We ran RPBE-D3(0) on r2SCAN+rVV10 geometries on one Cl atom on free-standing graphene with a divacancy whose 4 rim atoms are replaced by N and O in turn (at the transition state for passing through) (remark: bonds of the sheet break open) and found that its total spin magnetic moment is 0.00 μ_B.

We ran r²SCAN on wurtzite AlN co-doped with 12.5% Mg and 12.5% Hf on the cation sublattice, with the dopants filling adjacent basal planes one after another (stress-free, Al36Mg6Hf6N48 cell, uniform polarization reversal through the layered hexagonal structure) (remark: the same calculation in r2SCAN+rVV10 missed its lab check; real films switch at far lower fields) and found that its intrinsic switching field from the maximum slope of the energy path, forward is 26.8 MV/cm and its intrinsic coercive field for backward switching, from the steepest slope of the energy path is 26.8 MV/cm.

When the Ge(SiH3)3-SiH3 + HO2⁻ reaction in aqueous solution (Ge–Si bond oxidation, SiGe cluster model) (3 further explicit waters, etchant at 1 mol/L, multistep oxidation) is calculated with B3LYP-D4/C-PCM (remark: this method missed its lab check; a lower path may exist; ωB97M-V's barriers for Ge and SiGe are far above those from measured etch rates), the free energy rise between the two structures that determine the ωB97M-V barrier (25 °C) is 21.4 kJ mol⁻¹.

We ran r2SCAN+rVV10 on GaN(0001), with NH2 on three in four of the top Ga atoms and NH3 on the rest, after replacing 1.0 NH2 per nm² by Br (1.05 nm² cell) (remark: the polar slab has an unscreened field) and found that its shift of the vacuum level from the unmodified surface, relative to the potential deep in the slab is 0.35 eV.

We ran RPBE on S transport along the coincidence interface of Cu(111) with Ru(0001) (matched at 13:12 surface cells, rotated by 16.1°, Ru strained by -2.7% and -2.7%) (remark: the same calculation in r2SCAN missed its lab check; an idealized interface) and found that its segregation energy from the energetically most favorable site in bulk copper (negative if exothermic) is -0.66 eV.

We ran BEEF-vdW on rev-vdW-DF2 geometries on an ordered monolayer of the amine C12H27N (R-NH2 → RNH2*, R = dodecyl) on clean rutile SnO2(110) (remark: not checked against measurements; sensitive to the slab's thickness; a small difference, which magnifies errors) and found that its grafting energy per additional molecule between grafting densities of 2.33 and 3.11 nm⁻² (negative = favourable) is -1.3 eV.

When a Cl atom (bonded to B) of intact adsorbed BCl3 on pristine am-Al2O3 surface (coverage 0.90 per nm²) is calculated with r2SCAN ΔSCF on r2SCAN+rVV10 geometries (remark: its lab check passed, but had no case like this; one small patch, and a learned potential made the glass; at best metastable, as a reacted form is lower; a bond of the surface opens), the EB(Cl 2p3/2) (adsorbate-free surface E_vac = 0, calibrated to one experimental line) is 205.19 eV.

When the vapor-phase conversion of MoO2Cl2 and GeH3 into MoO2Cl and GeH3Cl by an abstraction mechanism is calculated with ωB97X-D3(BJ), the transition-state entropy at 298 K and 1 bar (relative to the separated reactants, doublet path) is -154.1 J/(mol K) and the zero-point contribution to the transition-state enthalpy (relative to the separated reactants, doublet path) is 7.8 kJ/mol.

When the reaction GaBr* + F* + SiBr4(g) → GaBr2* + SiFBr3(g) at the added Ga atom (originally bonded to 6 F) on GaF3(01-12) + 1 GaF3 unit (2.01 nm² cell) is calculated with ωB97M-V//r2SCAN+rVV10 (remark: not checked against measurements; a state may be metastable), the ligand uptake energy (negative = exothermic) is -0.83 eV.

We ran ωB97X-D3(BJ) on the product complex of the gas-phase reaction MoOCl4 + Si(OH)3(Si(OH)3) → MoO(Si(OH)3)Cl3 + SiCl(OH)3 (singlet; second reactant: a molecular model of an oxygen vacancy, which is an Si-Si bond; surface modeled: silica) and found that its distance between the Mo and Cl atoms whose bond is broken in the reaction is 5.21 angstrom, its Mayer bond order of the Mo–Cl bond broken in the reaction is 0.00, its Si···Si separation for the bond broken by the reaction is 3.81 angstrom, its Mayer bond index of the scissile Si–Si bond is 0.00, its separation of the molybdenum and silicon atoms between which the reaction forms a bond is 2.59 angstrom and its Mayer bond order of the Mo–Si bond formed in the reaction is 0.76.

We ran LAK on r2SCAN geometries on a Ga atom (bonded to 4 O at 1.81 to 1.92 Å) in non-crystalline Ga-Zn oxide of metal composition Ga:Zn = 2:1 (defect-free, quenched sample 8) (remark: such values missed their lab check; a learned potential made the glass) and found that its C_Q(⁷¹Ga) is -23.4 MHz.

When the recoil ejection of Ge from the surface of bare Si0.5Ge0.5(100)-p(2×2) with asymmetric dimers (kick along the outward normal to the Ge atom, which has 3 Ge-Si bonds to the surface and lies 0.05 Å below the highest atom, 1.22 nm² cell at 0 K, one trajectory after a recoil of 8.459 eV) is calculated with r2SCAN molecular dynamics, the kinetic energy of Ge along the surface normal at t = 115.92 fs is 1.31 eV, the kinetic energy of Ge along the surface normal at t = 147.72 fs is 0.91 eV and the kinetic energy of Ge along the surface normal at t = 179.51 fs is 0.76 eV.